[SevenNet-0+D3(BJ) (machine-learned potential)] MgHg₂Be₂Te₅ [No. 44]: average volume per atom = 28.7 Å3/atom
[GGA-PBEsol] TaMn₂Ga [No. 225]: calculated Eg = 0.00 eV
[HSE12s] SrFeCr2O8 [P-3m1], +1% uniaxial strain along [11-20]: calculated Eg = 0.00 eV
[HISS] RhCo₂Ni₂Al₅ [No. 123]: elastic stiffness constant C33 = 342.7 GPa, elastic stiffness constant C44 = 149.6 GPa, polycrystalline Poisson's ratio ν (Hill average) = 0.230, polycrystalline longitudinal elastic wave velocity vl = 7.493 km s⁻¹, polycrystalline shear wave velocity = 4.435 km s⁻¹, Debye temperature derived from elastic moduli = 645.6 K